orthorhombic MoBr2F2 (Cmce) was studied in r2SCAN+rVV10, where its formation enthalpy equals -1.6 eV/atom.

Within HSEsol, orthorhombic LiTl2F3 (Cmcm) is found to have a formation enthalpy of -2.1 eV/atom.

Within r2SCAN+U, Ba4Mn3O10 (Cmce) is found to have a formation enthalpy of -2.6 eV/atom.

Within DFT-PBE, Li5Sr2Ni2N4 (I4/mmm) is found to have a formation enthalpy of -0.4 eV/atom.

Within DFT-PBE, orthorhombic Os3Ga2B2 (Cmmm) is found to have a formation enthalpy of 0.1 eV/atom.

Within DFT-r2SCAN, tetragonal Ni2RhBe3 (P4/mmm) is found to have a formation enthalpy of -0.5 eV/atom.

trigonal Li2VO2 (P-3m1) was studied in DFT-r2SCAN, where its formation enthalpy equals -2.1 eV/atom.

tetragonal KAgS (P4/nmm) was studied in HSEsol, where its formation enthalpy equals -0.7 eV/atom.